[DFT-PBE] PtInGa in F-43m: density of states within about 0.4 eV of the Fermi level = 0.432 states/eV per atom